[vdW-DF-cx] FeNi3B2 in No. 5, neutral Fe-on-Ni antisite (next to 4 B, 1 Fe and 10 Ni), supercell of 36 atoms: density of states N(E) averaged over approximately EF ± 0.4 eV = 0.731 states/eV per atom, spin polarization P close to the Fermi level = -26.85 %, total magnetization of the cell = 14.93 Bohr magnetons, maximum spin magnetic moment on a single atom = 1.982 Bohr magnetons
[MS-PBEl] CaAg4P2 in No. 65: density of states N(E) averaged over approximately EF ± 0.4 eV = 0.253 states/eV per atom